First-principles data

| formula | space group | case | theory | remark | result |
|---|---|---|---|---|---|
| an O vacancy with added N near the interface of amorphous HfO2 on amorphous SiO2 | - | 2.7 Å into the amorphous HfO2 from interface 1 | HSE06 | one site in one model; shallow levels aren't counted; the passivant doesn't stay bonded at the defect; the defect moves or rebonds away from this site; includes a wider rearrangement of the stack; a more oxidized form may be more stable | equilibrium charge state for E_F = E_VBM of a-HfO₂ 5 e; defect charge state with the Fermi level at the conduction band edge of amorphous HfO₂ -1 e |
| amorphous In-Zn oxide (In:Zn = 1:2) | - | O atom (bonded to 1 In and 3 Zn at 1.96 to 2.13 Å), defect-free, quenched sample 6 | LAK on r2SCAN geometries | such values missed their lab check; a learned potential made the glass | nuclear quadrupole coupling constant C_Q of ¹⁷O 3.41 MHz |
| oxygen vacancy in amorphous Ga–Zn–O (Ga:Zn = 1:5) | - | averaged over samples | HSE06 | a learned potential made the glass; not checked against measurements; the RPA puts such levels lower in energy | E_C − ε(+2/0) with each charge state at its lowest-energy site 0.02 eV |
| Mn in fcc Ir (at the Σ5 (001) twist GB) | - | substitutional at Ir site, 1.35 solute atoms/nm² | PBEsol + Landauer transport | the same calculation in r2SCAN missed its lab check on pure metals' clean boundaries; what a magnetic solute adds depends strongly on the functional; may not be converged | solute-induced increase in specific grain boundary resistance 0.053 fΩ m²; resistance-area product 0.654 fΩ m²; mean electron reflection probability 57.2 %; areal Landauer conductance 0.8741 ×10¹⁵ S/m² |
| RuOF4 adsorbed on Ru(0001) precovered with 5.9 CH3 per nm² | - | 1.02 nm² cell | rev-vdW-DF2 | - | total net Bader charge summed over the adsorbate atoms -1.89 e; ΔΦ_ads 1.79 eV; maximum harmonic vibrational wavenumber of the adsorbate 575 cm^-1 |
| monoclinic hafnium(IV) oxide | P2₁/c, no. 14 | Liᵢ–Sr_Hf complex, charge 0, spin 1/2, about C1 symmetry, nucleus: Sr with 7 O at 2.27 to 2.52 Å, part of the defect, 4.43 Å from the atom with the most spin | DD-PBE0 on HSE06 geometries | this charge is never the stable one | nuclear quadrupole coupling constant of ⁸⁷Sr 81.1 MHz; integrated spin magnetization in the atom's Voronoi volume 0.010 electrons |
| tetragonal iridium(IV) oxide (IrO₂) | P4₂/mnm, no. 136 | vacancy-mediated magnesium diffusion, on the Ir sublattice, in a pair with one Ir vacancy | PBEsol on r2SCAN geometries | not checked against measurements; a structure wasn't relaxed in its final electronic state | E_b(solute–vacancy), with E_b > 0 for attraction 0.01 eV |
| (0001) face of 4H-SiC with one H on each top Si atom, after adsorbing 3.1 HCl units per nm² | - | simulation cell with a 0.98 nm² cross-section parallel to the surface | rev-vdW-DF2//r2SCAN+rVV10 | a rebuilt layer, which a real surface needn't reach; on the hexagonally stacked one of this polytype's two terraces; r2SCAN+rVV10 missed its lab check on level shifts | surface-modification-induced change in vacuum level relative to the electrostatic potential at the slab center 0.07 eV |
| amorphous In-Zn oxide (In:Zn = 1:3) | - | Zn atom (bonded to 4 O; 3.51 Å from the defect) at an O vacancy holding one H (charge -1; as H on metal; the missing O was bonded to 1 In and 3 Zn; nearest metals Zn at 1.9 Å, Zn at 2.1 Å, Zn at 2.1 Å, In at 2.2 Å and Zn at 3.1 Å) | r2SCAN | such values missed their lab check; a learned potential made the glass; it may ionize in a larger cell; metals trap two of the electrons, and in HSE06 such forms are almost never as stable as charge +1 | nuclear quadrupole coupling constant C_Q of ⁶⁷Zn 18.1 MHz; electric-field-gradient (EFG) asymmetry η 0.74 |
| a-GaZnO (Ga:Zn = 1:1) | - | O atom (neighbours Ga at 1.84 Å (which has 4 O), Ga at 1.96 Å (5 O), Zn at 2.02 Å (4 O); 1.92 Å from the defect) at an O vacancy (charge +2; the missing O was bonded to 2 Ga and 1 Zn; nearest metals Ga at 1.9 Å, Ga at 2.0 Å, Zn at 2.2 Å, Zn at 3.1 Å and Ga at 3.2 Å), 1 eV smearing, energy calibration from the experimental ZnO peak position | r2SCAN with half a core hole | such values missed their lab check; a learned potential made the glass | photon energy at which the O K-edge absorption cross section first reaches 0.25 Mb 532.10 eV; centroid energy of the O K-edge absorption spectrum between 528 and 548 eV 538.89 eV; energy position of peak 1 of 3 in the O K-edge X-ray absorption near-edge structure 536.1 eV; E_peak (O K-edge XAS, 2nd of 3 peaks) 537.8 eV; O K-edge XANES peak position (peak 3 of 3) 545.7 eV |
| BN | F-43m | Be on B's site next to Mg on B's site, charge -1, spin 1/2, about Cs symmetry, nucleus: N with 2 B at 1.49 Å, 1 Be at 1.64 Å and 1 Mg at 1.85 Å, with the most spin | PBEsol on HSE06 geometries | - | isotropic part of the nitrogen-14 hyperfine tensor 16.8 MHz; ¹⁴N dipolar HFCC A_dip (A∥ = A_iso + 2A_dip) 22.1 MHz; quadrupolar coupling constant C_Q for nitrogen-14 1.48 MHz; integrated spin magnetization in the atom's Voronoi volume 0.400 electrons |
| (0001)-oriented α-Al₂O₃ with a hydroxylated surface (15.3 bridging OH sites/nm²) | - | band of the skeletal bend at CH bonded to two C and Ru (mixed with the antisymmetric Ru-C stretch of CH bonded to two C and Ru; one mode per cell) at the reacting site after the step O-H* + Ru(EtCp)2 → O-Ru(EtCp)* + EtCpH, cell covering 1.4 square nanometres | r2SCAN+rVV10 | such values missed their lab check in r2SCAN+rVV10; the product may have lower forms | ν̃_harm 578 cm^-1; harmonic frequency ω of the deuterated analog (D for H) 511 cm^-1 |
| the reaction Ni(tmeda)Cl2* → NiCl2* + tmeda* on Ni/Si-terminated NiSi(111) precovered with 7.8 Ni per nm² | - | 1.54 nm² cell, tmeda: tetramethylethylenediamine | r2SCAN+rVV10//rev-vdW-DF2 | the same calculation in rev-vdW-DF2 missed its lab check on clean surfaces' barriers; the path may rise further; only an estimate, as no saddle converged; may be bound too weakly, as this method favours another spin | transition-state energy relative to the gas-phase reactant -2.27 eV |
| reaction of adsorbed MoCl₄ with adsorbed Al to give adsorbed MoCl₃ and adsorbed AlCl on Mo(110) pre-covered with 14.3 Al atoms per nm² | - | 1.12 nm² of surface per periodic cell | r2SCAN+rVV10//rev-vdW-DF2 | the same calculation in rev-vdW-DF2 missed its lab check on clean surfaces' barriers; it may split as it lands; the barrier may be too low, as DFT didn't follow the whole path | E_act vs. separately adsorbed reactants 0.78 eV |
| bare β-Ga₂O₃(010) | - | ordered monolayer of the alcohol C8H18O (R-OH → RO* + H*, R = octyl, H* on a surface anion) | r2SCAN+rVV10 on rev-vdW-DF2 geometries | this kind of calculation missed its lab check; at one density or more, includes a rearrangement of the surface | energetically most favorable coverage on a per-molecule basis (out of 1.46, 2.91 and 4.37) 1.46 molecules/nm² |
| gas-phase dissociation NbCl5(SMe2)⁻ → NbCl4(SMe2)⁻ + Cl | - | - | ωB97M-V//ωB97X-D3(BJ) | not checked against measurements; far from the other functionals | dissociation energy (T = 0 K) 3.40 eV |
| a parallel bilayer of CdCl2 in AbC BcA stacking | - | sites lettered from the bottom, anions in capitals | LDA | not checked against measurements | valence band edge E_v relative to the vacuum above the top surface -7.962 eV; E_CBM w.r.t. the vacuum above the top surface -4.254 eV |
| hydroxyl-terminated wurtzite ZnO(0001) with bridging OH at a surface density of 5.6 nm⁻² | - | surface Zn atom (bonded to 3 O, and to N of the adsorbate; 1.1 Å below the adsorbate-free surface's top heavy atom) beside the adsorbed product of the step O-Sn(NMe2)3* + H2O → O-Sn(NMe2)2(OH)* + HNMe2 (earlier: Sn(NMe2)4 binds at O-H and loses NMe2 as HNMe2), 0.92 nm⁻² coverage | r2SCAN ΔSCF on r2SCAN+rVV10 geometries | its lab check passed, but had no case like this; the slab has an unscreened polarization field; the slab's own field lowers the top's lines by roughly 0.2 eV against the substrate's; the product may have lower forms | Zn 2p3/2 core-level shift with respect to the substrate line 0.27 eV; Zn 2p3/2 XPS shift due to initial-state effects, measured from the substrate's own peak 0.25 eV |
| a-GaZnO (Ga:Zn = 1:2) | - | O atom (bonded to 1 Ga and 3 Zn; 3.32 Å from the defect) at an O vacancy holding one H (charge -1; as H on metal; the missing O was bonded to 1 Ga and 3 Zn; nearest metals Ga at 1.7 Å, Zn at 1.9 Å, Zn at 2.1 Å, Zn at 2.3 Å and Ga at 3.5 Å) | LAK on r2SCAN geometries | such values missed their lab check; a learned potential made the glass; metals trap two of the electrons, and in HSE06 such forms are almost never as stable as charge +1 | nuclear quadrupole coupling constant C_Q of ¹⁷O 2.53 MHz |
| P-4m2 phase of GaAlAs₂ with beryllium substituted for 6.25% of its aluminum atoms (6.8×10²⁰ dopants per cm³) | - | ordered alloy, periodic dopants in charge state q = 0, undoped lattice parameters from r2SCAN, w/o SOC | LAK on r2SCAN geometries | not checked against measurements | ratio of doped to pristine band group velocity at the Fermi level, with supercell folding corrected for 1; Bloch character of the unfolded band at the Fermi energy 98 %; Be contribution to the band at the Fermi level 1.0 %; projected weight of the undoped band on the atom to be replaced, at the Fermi surface 0.5 % |
| Si₄O₅N₂/Si(001) interface | - | Si dangling bond (backed by three Si, a centre of the Pb family) with Sb in place of the Si near the interface, 0.9 angstroms inside the silicon from interface 1 | HISS | one site in one model; shallow levels aren't counted | q for all E_F within the Si band gap 0.00 e |
| the aqueous conversion of [Sc(HSO4)(H2O)6]²⁺ (capped octahedral, singlet, ligand bound by 1 sulfuryl O, protonated at sulfuryl O) to [Sc(HSO4)(H2O)5]²⁺ (pentagonal bipyramidal, singlet, ligand bound by 2 sulfuryl O, protonated at sulfuryl O) | - | balanced by liquid water; ligand, in any protonation state: sulfate | PBE0-D3(BJ)/SMD//B3LYP-D4 with no outer waters | not checked against measurements | standard Gibbs energy difference (products − reactants) at 25 °C 5.4 kJ/mol |
| otherwise bare GaAs(110) | - | reaction CH3* + H* → CH4(g) (recombinative desorption) at two bonded surface atoms (Ga-CH3 and P-H), cell cross-section 1.35 nm² parallel to the surface | rev-vdW-DF2//r2SCAN+rVV10 | not checked against measurements | reaction energy to the separated products 0.06 eV; reaction energy to the adsorbed products, before desorption -0.08 eV; desorption energy of the gaseous product 0.15 eV |
| amorphous Ga-Zn oxide (Ga:Zn = 2:1) | - | O atom (neighbours Ga at 1.80 Å (which has 4 O), Ga at 1.87 Å (4 O), Ga at 2.07 Å (5 O)), defect-free, quenched sample 5, rearranged to a lower form, 1 eV broadening, energy scale calibrated to ZnO's measured peak | r2SCAN with a full core hole | not checked against measurements; a learned potential made the glass | X-ray absorption cross-section σ at O K-edge peak 1 of 3 0.88 Mb; O K-edge XAS peak cross-section (peak 2 of 3) 0.83 Mb; absolute height of the 3rd of 3 oxygen K-edge absorption peaks 0.95 Mb |
| InGaZnO₄ (amorphous, 6.9 surface OH per nm²) | - | C atom (in a molecule with no bond to the surface; bonded to 3 H and C; one of 4 alike) of intact adsorbed SiH3(NiPr2), 0.86 nm⁻² coverage | PBEsol ΔSCF on r2SCAN+rVV10 geometries | its lab check passed, but had no case like this; one small patch, and a learned potential made the glass; the surface is metastable, as it has a lower form | C 1s binding energy (referenced to the vacuum level of the adsorbate-free surface, calibrated to one measured line) 289.61 eV |
| gas-phase ion-pair formation e⁻ + CrO2H(OiPr) → CrO2H⁻ + OiPr⁺ (rearranged) + e⁻ | - | - | CCSD(T)//ωB97X-D3(BJ) | not checked against measurements; some of this molecule's thresholds have a large triples correction | thermodynamic threshold energy at 0 K 6.97 eV |
| SiH₄* → SiH₃* + H* over Si-terminated tetragonal WSi₂(112) in the presence of 4.0 N(CH₃)₂ per nm² | - | 1.24 nm² of surface per periodic cell | RPBE//rev-vdW-DF2 | not checked against measurements | ΔE of reaction with adsorbates at infinite separation -0.16 eV |
| α-cristobalite SiO2(101) with 4.9 single silanols per nm² | - | band of the Si-O stretch of OH bonded to Si (mixed with the bend of OH bonded to Si; motion of the slab's own bonds; the lower in wavenumber of 2 such; 2 modes per cell) at the reacting site after the step O-Ru(C5H5)* + H2O + H2O → O-Ru(OH)* + CpH + H2O (earlier: RuCp2 binds at O-H and loses Cp as CpH), 1.6 nm² cell | PBEsol | such values missed their lab check in r2SCAN+rVV10; the product may have lower forms | intensity-weighted ⟨ν̃_harm⟩ 873 cm^-1 |
| Ge | Fd-3m | Pd on Ge's site at the perfect screw dislocation, Burgers vector 1/2⟨110⟩, line along ⟨110⟩, core structure: glide set, reconstructed with a double period, one defect per 16.1 Å of line | HSE06 on r2SCAN geometries | the same calculation in r2SCAN missed its lab check in Si; an electronic state is unsure | defect–dislocation binding energy for q = 0, positive for attraction 1.56 eV |
| tetragonal strontium titanium trioxide | I4/mcm, no. 140 | Mg_Ti–F_O complex, charge 0, spin 1/2, on the O site with 4 Sr and 2 Ti at a mean 2.49 Å, about C1 symmetry, nucleus: O with 2 Ti at 1.93 to 2.00 Å and 2 Sr at 2.65 to 2.74 Å, 2.68 Å from the atom with the most spin | HSE06 | this charge is never the stable one; some of the distortion may be the host's own | integrated p spin density inside the atomic PAW sphere 0.054 electrons |
| LiTaO3 | R3c | (10-11) surface, LiNbO3-type structure, 16.9 Å slab, with a stepped cut in a cell of 5.47 × 9.09 Å at 86°, on one of the slab's two faces, for the outermost Li atom | r2SCAN | may depend on the slab's thickness; the slab may have begun to change phase, so it may depend on the thickness | q_Bader 0.92 e; closest Li-O contact 1.892 angstrom |
| monoclinic zirconium(IV) oxide | P2₁/c, no. 14 | Ta_Zr–Hf_Zr complex, charge 0, spin 1/2, about C1 symmetry, nucleus: O with 1 Ta at 2.15 Å and 3 Zr at 2.18 to 2.29 Å, 2.15 Å from the atom with the most spin | HSE06 | - | smallest-magnitude principal value of the ¹⁷O hyperfine tensor 5.39 MHz; ¹⁷O A-tensor eigenvalue of intermediate magnitude 6.17 MHz; largest-magnitude principal value of the ¹⁷O hyperfine tensor -6.72 MHz; core spin-polarisation contribution to A_iso(¹⁷O) 1.81 MHz |